{"compound": "monoclinic monocalcium aluminate", "space_group": "P2_1/m", "method": "PBE0", "E_form [eV atom⁻¹]": -3.18, "experimental value": "CaAl2O4 (P21/c): formation enthalpy -2326.3 kJ/mol (298.15 K)"}